Simulation summary

transition-state theory on ωB97M-V//r2SCAN+rVV10 run on amorphous HfO2 with 6.7 OH per nm², reaction O-H* + LaCp3 → O-La(C5H5)2* + CpH (LaCp3 = tris(cyclopentadienyl)lanthanum) at a full inhibitor layer of (dimethylamino)trimethylsilane (bound by SiMe3(NMe2) + H* → SiC3H9* + C2H7N; 2.5 per nm²), 1.19 nm² cell, gas at 10 Pa (remark: not checked against measurements; one patch of a glass that a learned potential made; with estimated vibrations) finished: log10 of the net rate per site in s⁻¹, ignoring competing reactions (150 °C) = -13.1, log10 of the net rate per site in s⁻¹, ignoring competing reactions (250 °C) = -10.3, log10 of the net rate per site in s⁻¹, ignoring competing reactions (350 °C) = -9.0